Relaxed structures from a DFT study of an adatom of Ti on free-standing monolayer TiS3

They can include metastable forms and reference structures, such as a clean host or a free molecule. Learned potentials proposed many of the starting structures, and made any amorphous part.

A slab (S240Ti81, charge +1, net moment 1 μB), relaxed in r2SCAN+rVV10:
321
Lattice="27.2093 0 0 0 25.0337 0 0 0 22" pbc="T T F"
S 0 1.479 8.128
S 3.401 1.483 8.114
S 6.803 1.482 8.109
S 10.204 1.479 8.107
S 13.605 1.479 8.105
S 17.005 1.48 8.106
S 20.407 1.481 8.109
S 23.809 1.484 8.114
S 0 3.513 8.103
S 3.406 3.518 8.11
S 6.805 3.517 8.108
S 10.205 3.514 8.105
S 13.605 3.514 8.104
S 17.004 3.515 8.104
S 20.405 3.517 8.108
S 23.804 3.518 8.11
S 0 6.484 8.113
S 3.4 6.486 8.11
S 6.802 6.485 8.108
S 10.203 6.485 8.105
S 13.605 6.485 8.104
S 17.006 6.485 8.105
S 20.408 6.485 8.108
S 23.809 6.486 8.109
S 0 8.518 8.107
S 3.402 8.52 8.107
S 6.802 8.52 8.106
S 10.203 8.52 8.104
S 13.605 8.519 8.104
S 17.006 8.52 8.104
S 20.407 8.52 8.106
S 23.808 8.52 8.107
S 0 11.49 8.107
S 3.402 11.489 8.108
S 6.802 11.489 8.106
S 10.203 11.489 8.105
S 13.605 11.489 8.104
S 17.006 11.489 8.105
S 20.407 11.489 8.106
S 23.808 11.489 8.108
S 0 13.525 8.113
S 3.4 13.523 8.11
S 6.802 13.524 8.107
S 10.203 13.524 8.105
S 13.605 13.524 8.104
S 17.006 13.524 8.105
S 20.408 13.524 8.107
S 23.809 13.524 8.11
S 0 16.496 8.104
S 3.405 16.491 8.111
S 6.804 16.492 8.108
S 10.205 16.494 8.105
S 13.605 16.495 8.104
S 17.004 16.494 8.105
S 20.404 16.492 8.108
S 23.804 16.491 8.11
S 0 18.53 8.128
S 3.401 18.526 8.115
S 6.803 18.528 8.11
S 10.204 18.53 8.107
S 13.605 18.53 8.105
S 17.005 18.529 8.106
S 20.406 18.528 8.11
S 23.808 18.526 8.115
S 3.421 21.502 8.114
S 6.806 21.503 8.115
S 10.205 21.503 8.107
S 13.605 21.503 8.105
S 17.004 21.503 8.105
S 20.402 21.503 8.115
S 23.788 21.502 8.114
S 3.422 23.541 8.114
S 6.807 23.539 8.115
S 10.205 23.539 8.107
S 13.605 23.539 8.104
S 17.004 23.539 8.105
S 20.402 23.539 8.114
S 23.788 23.541 8.114
S 0 21.503 8.162
S 0 23.541 8.16
Ti 1.711 2.512 9.611
Ti 5.114 2.505 9.611
Ti 8.512 2.5 9.607
Ti 11.907 2.498 9.605
Ti 15.302 2.498 9.605
Ti 18.698 2.5 9.607
Ti 22.096 2.505 9.611
Ti 25.499 2.513 9.611
Ti 1.702 7.505 9.609
Ti 5.105 7.504 9.608
Ti 8.505 7.503 9.606
Ti 11.905 7.503 9.604
Ti 15.304 7.503 9.604
Ti 18.704 7.503 9.606
Ti 22.104 7.504 9.608
Ti 25.507 7.505 9.609
Ti 1.702 12.504 9.609
Ti 5.104 12.505 9.608
Ti 8.505 12.506 9.606
Ti 11.905 12.506 9.604
Ti 15.304 12.506 9.604
Ti 18.704 12.506 9.606
Ti 22.105 12.505 9.608
Ti 25.508 12.504 9.609
Ti 1.71 17.497 9.611
Ti 5.113 17.504 9.611
Ti 8.511 17.509 9.608
Ti 11.907 17.511 9.605
Ti 15.302 17.511 9.605
Ti 18.698 17.509 9.608
Ti 22.096 17.504 9.611
Ti 25.499 17.498 9.611
Ti 1.765 22.522 9.594
Ti 5.135 22.522 9.624
Ti 8.52 22.521 9.611
Ti 11.909 22.521 9.606
Ti 15.3 22.521 9.606
Ti 18.689 22.521 9.611
Ti 22.074 22.522 9.624
Ti 25.444 22.523 9.594
S 1.702 4.996 10.51
S 5.103 4.999 10.507
S 8.504 4.999 10.502
S 11.905 4.998 10.5
S 15.305 4.998 10.5
S 18.705 4.999 10.502
S 22.107 4.999 10.507
S 25.507 4.996 10.51
S 1.701 10.004 10.505
S 5.102 10.004 10.504
S 8.503 10.004 10.502
S 11.904 10.004 10.5
S 15.305 10.004 10.5
S 18.706 10.004 10.502
S 22.107 10.004 10.504
S 25.509 10.004 10.505
S 1.702 15.013 10.51
S 5.103 15.01 10.507
S 8.504 15.01 10.503
S 11.905 15.011 10.5
S 15.305 15.011 10.5
S 18.705 15.01 10.503
S 22.106 15.01 10.507
S 25.507 15.013 10.51
S 1.717 20.032 10.528
S 5.111 20.012 10.508
S 8.506 20.017 10.502
S 11.905 20.018 10.499
S 15.304 20.018 10.499
S 18.702 20.017 10.502
S 22.098 20.013 10.508
S 25.492 20.032 10.528
S 1.717 25.011 10.528
S 5.111 25.031 10.507
S 8.507 25.026 10.501
S 11.905 25.025 10.499
S 15.304 25.025 10.499
S 18.703 25.026 10.501
S 22.098 25.031 10.507
S 25.492 25.011 10.528
S 0 2.517 11.371
S 3.407 2.495 11.383
S 6.808 2.497 11.38
S 10.206 2.495 11.377
S 13.605 2.495 11.376
S 17.003 2.496 11.377
S 20.402 2.497 11.38
S 23.803 2.495 11.383
S 0 7.502 11.377
S 3.402 7.501 11.378
S 6.804 7.502 11.377
S 10.204 7.502 11.375
S 13.605 7.502 11.374
S 17.005 7.502 11.375
S 20.406 7.502 11.377
S 23.807 7.501 11.378
S 0 12.507 11.378
S 3.402 12.508 11.378
S 6.803 12.507 11.377
S 10.204 12.507 11.375
S 13.605 12.507 11.374
S 17.005 12.507 11.375
S 20.406 12.507 11.377
S 23.808 12.508 11.378
S 0 17.492 11.372
S 3.406 17.514 11.384
S 6.807 17.512 11.381
S 10.206 17.514 11.377
S 13.605 17.514 11.376
S 17.003 17.513 11.377
S 20.402 17.512 11.381
S 23.803 17.515 11.384
S 0 22.523 11.384
S 3.407 22.522 11.4
S 6.809 22.522 11.389
S 10.206 22.521 11.38
S 13.605 22.521 11.378
S 17.003 22.521 11.382
S 20.4 22.522 11.389
S 23.802 22.522 11.4
Ti 0 0.092 12.239
Ti 0 19.912 12.238
Ti 3.462 0.002 12.274
Ti 6.834 0.004 12.279
Ti 20.376 0.004 12.279
Ti 23.748 0.002 12.274
Ti 0 5.011 12.283
Ti 3.406 5.006 12.279
Ti 6.809 5.004 12.274
Ti 10.208 5.002 12.271
Ti 13.605 5.001 12.27
Ti 17.002 5.002 12.271
Ti 20.4 5.004 12.274
Ti 23.803 5.006 12.279
Ti 0 10.005 12.275
Ti 3.403 10.005 12.274
Ti 6.805 10.005 12.272
Ti 10.206 10.005 12.27
Ti 13.605 10.005 12.27
Ti 17.004 10.005 12.27
Ti 20.404 10.005 12.272
Ti 23.806 10.005 12.274
Ti 0 14.997 12.284
Ti 3.406 15.002 12.28
Ti 6.809 15.005 12.274
Ti 10.208 15.007 12.271
Ti 13.605 15.009 12.27
Ti 17.002 15.007 12.271
Ti 20.4 15.005 12.274
Ti 23.803 15.003 12.28
Ti 3.461 20.006 12.275
Ti 6.833 20.005 12.279
Ti 10.216 20.015 12.273
Ti 13.605 20.015 12.271
Ti 16.993 20.012 12.273
Ti 20.376 20.006 12.279
Ti 23.748 20.007 12.275
Ti 10.216 25.028 12.273
Ti 13.605 25.027 12.271
Ti 16.993 25.031 12.273
Ti 0 22.522 13.67
S 5.113 1.015 13.79
S 8.516 1.015 13.782
S 11.909 1.011 13.774
S 15.301 1.011 13.774
S 18.693 1.015 13.782
S 22.096 1.015 13.79
S 1.674 1.057 13.764
S 25.535 1.057 13.764
S 1.704 3.991 13.786
S 5.107 3.985 13.773
S 8.506 3.985 13.772
S 11.905 3.983 13.771
S 15.304 3.983 13.771
S 18.704 3.985 13.773
S 22.103 3.985 13.773
S 25.505 3.991 13.786
S 1.701 6.029 13.771
S 5.105 6.02 13.779
S 8.507 6.02 13.773
S 11.906 6.018 13.771
S 15.304 6.018 13.771
S 18.703 6.02 13.773
S 22.104 6.02 13.779
S 25.508 6.029 13.772
S 1.701 8.988 13.774
S 5.103 8.987 13.773
S 8.504 8.987 13.771
S 11.905 8.987 13.77
S 15.305 8.987 13.77
S 18.705 8.987 13.771
S 22.106 8.987 13.773
S 25.508 8.988 13.774
S 1.701 11.022 13.774
S 5.103 11.022 13.773
S 8.504 11.022 13.771
S 11.905 11.022 13.77
S 15.305 11.022 13.77
S 18.705 11.022 13.771
S 22.106 11.022 13.773
S 25.508 11.022 13.774
S 1.701 13.979 13.773
S 5.105 13.989 13.779
S 8.507 13.989 13.774
S 11.906 13.991 13.771
S 15.304 13.991 13.771
S 18.703 13.989 13.774
S 22.104 13.989 13.779
S 25.508 13.979 13.773
S 1.704 16.017 13.786
S 5.106 16.023 13.774
S 8.506 16.024 13.773
S 11.905 16.026 13.771
S 15.304 16.026 13.771
S 18.703 16.024 13.773
S 22.103 16.023 13.774
S 25.505 16.017 13.787
S 1.674 18.951 13.767
S 5.114 18.993 13.79
S 8.516 18.995 13.782
S 11.909 18.998 13.774
S 15.301 18.998 13.774
S 18.693 18.995 13.782
S 22.095 18.993 13.79
S 25.534 18.952 13.766
S 5.139 21.028 13.777
S 8.519 21.031 13.777
S 11.908 21.033 13.773
S 15.301 21.033 13.773
S 18.69 21.031 13.777
S 22.069 21.029 13.776
S 5.141 24.013 13.774
S 8.519 24.012 13.776
S 11.908 24.01 13.773
S 15.301 24.01 13.773
S 18.691 24.013 13.776
S 22.069 24.014 13.774
S 1.787 21.026 13.894
S 25.421 21.026 13.896
S 1.789 24.015 13.896
S 25.42 24.016 13.897

A slab (S144Ti49), relaxed in rev-vdW-DF2:
193
Lattice="20.3789 0 0 0 19.9702 0 0 0 22" pbc="T T F"
S 0 1.46 8.124
S 3.397 1.463 8.113
S 6.795 1.463 8.109
S 10.189 1.461 8.109
S 13.584 1.463 8.109
S 16.981 1.463 8.113
S 0 3.515 8.098
S 3.401 3.519 8.106
S 6.796 3.519 8.109
S 10.189 3.518 8.108
S 13.583 3.52 8.109
S 16.978 3.519 8.106
S 0 6.452 8.11
S 3.397 6.452 8.11
S 6.793 6.452 8.111
S 10.189 6.452 8.111
S 13.586 6.452 8.111
S 16.982 6.452 8.111
S 0 8.508 8.111
S 3.397 8.508 8.111
S 6.793 8.508 8.111
S 10.189 8.508 8.111
S 13.586 8.508 8.111
S 16.982 8.508 8.111
S 0 11.445 8.098
S 3.401 11.441 8.106
S 6.796 11.44 8.109
S 10.189 11.441 8.109
S 13.583 11.44 8.109
S 16.978 11.44 8.107
S 0 13.5 8.124
S 3.397 13.497 8.114
S 6.795 13.497 8.109
S 10.189 13.498 8.109
S 13.584 13.497 8.109
S 16.981 13.497 8.113
S 3.419 16.434 8.111
S 6.797 16.436 8.114
S 10.189 16.436 8.108
S 13.581 16.436 8.114
S 16.96 16.434 8.112
S 3.419 18.496 8.112
S 6.797 18.494 8.114
S 10.189 18.494 8.107
S 13.581 18.494 8.114
S 16.96 18.496 8.111
S 0 16.435 8.163
S 0 18.495 8.163
Ti 1.707 2.502 9.609
Ti 5.104 2.496 9.61
Ti 8.495 2.491 9.611
Ti 11.884 2.491 9.611
Ti 15.275 2.496 9.61
Ti 18.672 2.502 9.609
Ti 1.699 7.48 9.612
Ti 5.096 7.48 9.613
Ti 8.492 7.48 9.612
Ti 11.887 7.48 9.612
Ti 15.283 7.48 9.613
Ti 18.68 7.48 9.612
Ti 1.707 12.457 9.61
Ti 5.104 12.464 9.611
Ti 8.495 12.469 9.611
Ti 11.884 12.469 9.611
Ti 15.275 12.464 9.611
Ti 18.672 12.457 9.61
Ti 1.766 17.465 9.592
Ti 5.126 17.465 9.624
Ti 8.501 17.465 9.613
Ti 11.878 17.465 9.613
Ti 15.253 17.465 9.624
Ti 18.613 17.465 9.592
S 1.699 4.984 10.509
S 5.095 4.985 10.508
S 8.492 4.984 10.506
S 11.887 4.984 10.506
S 15.284 4.985 10.508
S 18.68 4.984 10.509
S 1.699 9.975 10.509
S 5.095 9.975 10.509
S 8.492 9.975 10.507
S 11.887 9.975 10.507
S 15.284 9.975 10.509
S 18.68 9.975 10.509
S 1.713 14.98 10.529
S 5.102 14.962 10.507
S 8.492 14.968 10.503
S 11.886 14.968 10.503
S 15.277 14.962 10.507
S 18.666 14.98 10.529
S 1.713 19.95 10.529
S 5.102 19.968 10.507
S 8.492 19.962 10.503
S 11.886 19.962 10.503
S 15.277 19.968 10.507
S 18.666 19.95 10.529
S 0 2.516 11.375
S 3.401 2.492 11.391
S 6.796 2.491 11.391
S 10.189 2.489 11.391
S 13.583 2.491 11.391
S 16.977 2.492 11.391
S 0 7.48 11.385
S 3.397 7.48 11.39
S 6.794 7.48 11.39
S 10.189 7.48 11.39
S 13.585 7.48 11.39
S 16.981 7.48 11.39
S 0 12.443 11.376
S 3.401 12.468 11.391
S 6.796 12.469 11.392
S 10.189 12.47 11.391
S 13.583 12.469 11.392
S 16.978 12.468 11.391
S 0 17.465 11.391
S 3.398 17.465 11.412
S 6.797 17.465 11.403
S 10.189 17.465 11.398
S 13.582 17.465 11.403
S 16.981 17.465 11.412
Ti 3.454 0.009 12.285
Ti 6.817 0.003 12.29
Ti 13.562 0.003 12.291
Ti 16.925 0.009 12.285
Ti 0 0.103 12.252
Ti 0 4.996 12.295
Ti 3.397 4.99 12.291
Ti 6.795 4.988 12.285
Ti 10.189 4.987 12.285
Ti 13.583 4.988 12.285
Ti 16.982 4.99 12.291
Ti 0 9.963 12.295
Ti 3.397 9.969 12.291
Ti 6.795 9.971 12.285
Ti 10.189 9.973 12.285
Ti 13.583 9.972 12.285
Ti 16.982 9.969 12.291
Ti 0 14.857 12.251
Ti 3.454 14.951 12.285
Ti 6.817 14.957 12.291
Ti 10.189 14.963 12.288
Ti 13.562 14.957 12.291
Ti 16.924 14.951 12.285
Ti 10.189 19.967 12.287
Ti 0 17.465 13.667
S 5.11 1.028 13.804
S 8.499 1.025 13.797
S 11.88 1.025 13.797
S 15.269 1.028 13.805
S 1.674 1.096 13.775
S 18.705 1.096 13.775
S 1.7 3.959 13.791
S 5.097 3.959 13.784
S 8.492 3.957 13.784
S 11.887 3.957 13.784
S 15.282 3.958 13.783
S 18.679 3.959 13.792
S 1.698 6.03 13.784
S 5.096 6.015 13.791
S 8.492 6.014 13.788
S 11.887 6.014 13.788
S 15.283 6.014 13.791
S 18.681 6.03 13.783
S 1.698 8.929 13.784
S 5.096 8.945 13.791
S 8.492 8.945 13.788
S 11.887 8.945 13.788
S 15.283 8.945 13.791
S 18.681 8.93 13.784
S 1.7 11.001 13.792
S 5.097 11.001 13.784
S 8.492 11.002 13.785
S 11.887 11.002 13.785
S 15.282 11.001 13.785
S 18.679 11.001 13.792
S 1.674 13.865 13.775
S 5.11 13.931 13.805
S 8.499 13.934 13.797
S 11.88 13.934 13.797
S 15.269 13.931 13.804
S 18.705 13.865 13.775
S 5.125 15.989 13.789
S 8.499 15.992 13.791
S 11.88 15.992 13.791
S 15.254 15.988 13.789
S 5.125 18.941 13.789
S 8.499 18.938 13.791
S 11.88 18.938 13.791
S 15.254 18.941 13.789
S 1.787 15.972 13.9
S 18.592 15.972 13.901
S 1.787 18.959 13.901
S 18.592 18.959 13.902

A slab (S240Ti81), relaxed in r2SCAN+rVV10:
321
Lattice="27.2093 0 0 0 25.0337 0 0 0 22" pbc="T T F"
S -0.001 1.479 8.128
S 3.401 1.482 8.115
S 6.802 1.48 8.112
S 10.203 1.479 8.109
S 13.605 1.478 8.108
S 17.006 1.478 8.11
S 20.406 1.481 8.112
S 23.808 1.482 8.117
S -0.001 3.513 8.104
S 3.406 3.518 8.11
S 6.805 3.516 8.11
S 10.205 3.514 8.108
S 13.605 3.514 8.108
S 17.004 3.514 8.109
S 20.404 3.516 8.11
S 23.804 3.517 8.11
S 0 6.484 8.116
S 3.4 6.485 8.114
S 6.801 6.485 8.113
S 10.203 6.484 8.111
S 13.605 6.484 8.111
S 17.006 6.484 8.111
S 20.408 6.485 8.113
S 23.809 6.485 8.114
S 0 8.519 8.11
S 3.402 8.52 8.112
S 6.803 8.52 8.112
S 10.204 8.52 8.111
S 13.605 8.52 8.11
S 17.006 8.52 8.111
S 20.406 8.52 8.112
S 23.807 8.52 8.112
S 0 11.49 8.111
S 3.402 11.488 8.112
S 6.803 11.489 8.112
S 10.204 11.489 8.111
S 13.605 11.489 8.11
S 17.006 11.489 8.111
S 20.406 11.489 8.112
S 23.807 11.488 8.112
S 0 13.525 8.118
S 3.4 13.524 8.115
S 6.801 13.524 8.113
S 10.203 13.524 8.111
S 13.605 13.525 8.11
S 17.006 13.524 8.111
S 20.408 13.524 8.113
S 23.809 13.523 8.114
S 0 16.496 8.103
S 3.406 16.492 8.111
S 6.805 16.493 8.111
S 10.205 16.494 8.109
S 13.605 16.495 8.108
S 17.004 16.494 8.109
S 20.404 16.493 8.111
S 23.803 16.491 8.112
S 0.001 18.531 8.13
S 3.401 18.527 8.118
S 6.802 18.528 8.113
S 10.203 18.53 8.109
S 13.605 18.531 8.108
S 17.006 18.531 8.11
S 20.407 18.528 8.113
S 23.808 18.526 8.116
S 3.421 21.502 8.112
S 6.808 21.502 8.114
S 10.206 21.503 8.107
S 13.605 21.503 8.106
S 17.004 21.503 8.107
S 20.403 21.503 8.114
S 23.788 21.501 8.113
S 3.422 23.541 8.113
S 6.807 23.539 8.114
S 10.205 23.539 8.107
S 13.605 23.539 8.106
S 17.004 23.539 8.107
S 20.402 23.539 8.114
S 23.788 23.541 8.111
S -0.001 21.503 8.159
S 0.001 23.541 8.158
Ti 1.71 2.511 9.611
Ti 5.112 2.503 9.614
Ti 8.51 2.498 9.612
Ti 11.906 2.496 9.61
Ti 15.303 2.496 9.61
Ti 18.699 2.498 9.612
Ti 22.097 2.504 9.614
Ti 25.499 2.511 9.613
Ti 1.701 7.505 9.615
Ti 5.104 7.504 9.614
Ti 8.505 7.502 9.613
Ti 11.905 7.502 9.612
Ti 15.305 7.502 9.612
Ti 18.705 7.502 9.613
Ti 22.106 7.504 9.614
Ti 25.508 7.505 9.615
Ti 1.702 12.504 9.614
Ti 5.104 12.505 9.614
Ti 8.505 12.506 9.613
Ti 11.905 12.507 9.612
Ti 15.305 12.507 9.612
Ti 18.705 12.506 9.613
Ti 22.105 12.505 9.614
Ti 25.507 12.504 9.614
Ti 1.71 17.498 9.614
Ti 5.112 17.505 9.615
Ti 8.51 17.511 9.612
Ti 11.906 17.513 9.61
Ti 15.303 17.513 9.61
Ti 18.699 17.511 9.612
Ti 22.097 17.505 9.615
Ti 25.5 17.498 9.613
Ti 1.765 22.522 9.594
Ti 5.134 22.521 9.624
Ti 8.518 22.521 9.613
Ti 11.908 22.521 9.609
Ti 15.301 22.521 9.609
Ti 18.691 22.521 9.613
Ti 22.076 22.521 9.624
Ti 25.444 22.522 9.593
S 1.702 4.998 10.512
S 5.102 4.999 10.51
S 8.504 4.999 10.507
S 11.904 4.999 10.506
S 15.305 4.999 10.506
S 18.705 4.999 10.507
S 22.107 4.999 10.511
S 25.508 4.997 10.513
S 1.701 10.004 10.509
S 5.102 10.004 10.509
S 8.503 10.004 10.508
S 11.904 10.004 10.507
S 15.305 10.004 10.507
S 18.706 10.004 10.508
S 22.107 10.004 10.509
S 25.509 10.004 10.509
S 1.701 15.012 10.513
S 5.102 15.009 10.511
S 8.504 15.01 10.507
S 11.904 15.01 10.506
S 15.305 15.01 10.506
S 18.705 15.01 10.507
S 22.107 15.01 10.511
S 25.508 15.011 10.513
S 1.716 20.03 10.529
S 5.11 20.012 10.51
S 8.506 20.017 10.504
S 11.905 20.017 10.502
S 15.304 20.017 10.502
S 18.703 20.017 10.504
S 22.099 20.012 10.51
S 25.492 20.031 10.529
S 1.717 25.013 10.528
S 5.111 25.03 10.509
S 8.507 25.026 10.504
S 11.905 25.025 10.502
S 15.304 25.025 10.502
S 18.703 25.026 10.504
S 22.098 25.031 10.509
S 25.492 25.012 10.528
S 0 2.518 11.372
S 3.405 2.495 11.385
S 6.806 2.498 11.383
S 10.205 2.496 11.381
S 13.605 2.496 11.38
S 17.004 2.496 11.381
S 20.403 2.498 11.383
S 23.804 2.495 11.386
S 0 7.502 11.383
S 3.401 7.502 11.383
S 6.803 7.502 11.382
S 10.204 7.502 11.381
S 13.605 7.502 11.381
S 17.005 7.502 11.381
S 20.406 7.502 11.382
S 23.808 7.502 11.383
S 0 12.507 11.381
S 3.402 12.507 11.382
S 6.803 12.507 11.382
S 10.204 12.507 11.381
S 13.605 12.507 11.381
S 17.005 12.507 11.381
S 20.406 12.507 11.382
S 23.808 12.507 11.382
S -0.001 17.49 11.374
S 3.405 17.513 11.387
S 6.806 17.511 11.384
S 10.205 17.513 11.381
S 13.605 17.513 11.38
S 17.004 17.513 11.381
S 20.404 17.511 11.384
S 23.805 17.514 11.386
S 0 22.524 11.382
S 3.407 22.521 11.4
S 6.809 22.521 11.39
S 10.206 22.521 11.384
S 13.605 22.521 11.38
S 17.004 22.521 11.381
S 20.401 22.521 11.391
S 23.802 22.521 11.4
Ti 0 0.097 12.239
Ti 0 19.909 12.24
Ti 3.459 0.003 12.276
Ti 6.831 0.003 12.28
Ti 20.378 0.003 12.28
Ti 23.749 0.002 12.275
Ti 0.001 5.009 12.285
Ti 3.405 5.005 12.282
Ti 6.808 5.003 12.277
Ti 10.207 5 12.275
Ti 13.605 4.999 12.274
Ti 17.003 5 12.275
Ti 20.401 5.003 12.277
Ti 23.804 5.004 12.282
Ti 0 10.005 12.278
Ti 3.402 10.005 12.278
Ti 6.804 10.005 12.277
Ti 10.205 10.005 12.276
Ti 13.605 10.005 12.275
Ti 17.004 10.005 12.276
Ti 20.405 10.005 12.277
Ti 23.807 10.005 12.278
Ti 0 14.999 12.286
Ti 3.405 15.004 12.283
Ti 6.808 15.006 12.277
Ti 10.207 15.009 12.275
Ti 13.605 15.01 12.274
Ti 17.003 15.009 12.275
Ti 20.402 15.006 12.278
Ti 23.804 15.004 12.282
Ti 3.459 20.006 12.277
Ti 6.83 20.006 12.281
Ti 10.214 20.014 12.275
Ti 13.605 20.017 12.273
Ti 16.995 20.016 12.275
Ti 20.38 20.006 12.28
Ti 23.751 20.006 12.278
Ti 10.214 25.029 12.275
Ti 13.605 25.026 12.273
Ti 16.995 25.027 12.275
Ti 0 22.521 13.664
S 5.115 1.016 13.793
S 8.516 1.014 13.785
S 11.909 1.01 13.778
S 15.301 1.01 13.778
S 18.692 1.014 13.786
S 22.094 1.015 13.795
S 1.673 1.058 13.772
S 25.533 1.058 13.769
S 1.703 3.988 13.786
S 5.105 3.983 13.777
S 8.505 3.983 13.777
S 11.905 3.981 13.776
S 15.305 3.981 13.776
S 18.704 3.983 13.777
S 22.103 3.983 13.776
S 25.506 3.99 13.79
S 1.701 6.027 13.778
S 5.104 6.019 13.783
S 8.506 6.018 13.779
S 11.905 6.017 13.777
S 15.304 6.017 13.777
S 18.703 6.018 13.779
S 22.105 6.018 13.784
S 25.509 6.028 13.775
S 1.701 8.987 13.78
S 5.102 8.987 13.778
S 8.504 8.987 13.778
S 11.904 8.987 13.777
S 15.305 8.987 13.777
S 18.705 8.987 13.778
S 22.107 8.987 13.778
S 25.508 8.987 13.78
S 1.701 11.022 13.779
S 5.102 11.022 13.778
S 8.504 11.022 13.777
S 11.904 11.022 13.777
S 15.305 11.022 13.777
S 18.705 11.022 13.777
S 22.107 11.022 13.778
S 25.508 11.022 13.779
S 1.701 13.98 13.776
S 5.104 13.99 13.784
S 8.506 13.991 13.779
S 11.905 13.993 13.777
S 15.304 13.993 13.777
S 18.703 13.991 13.779
S 22.105 13.99 13.783
S 25.508 13.981 13.777
S 1.704 16.019 13.79
S 5.106 16.026 13.777
S 8.505 16.026 13.777
S 11.905 16.028 13.776
S 15.305 16.028 13.776
S 18.704 16.026 13.777
S 22.104 16.025 13.779
S 25.506 16.019 13.789
S 1.674 18.948 13.771
S 25.534 18.948 13.771
S 5.115 18.994 13.795
S 8.516 18.996 13.786
S 11.909 18.999 13.778
S 15.301 18.999 13.778
S 18.693 18.996 13.785
S 22.094 18.993 13.794
S 5.136 21.03 13.779
S 8.516 21.032 13.78
S 11.908 21.035 13.776
S 15.302 21.035 13.776
S 18.693 21.032 13.779
S 22.073 21.029 13.78
S 5.137 24.013 13.778
S 8.517 24.011 13.779
S 11.908 24.008 13.776
S 15.302 24.008 13.776
S 18.693 24.011 13.78
S 22.072 24.013 13.777
S 1.785 21.026 13.891
S 25.423 21.027 13.895
S 1.787 24.014 13.89
S 25.422 24.014 13.897
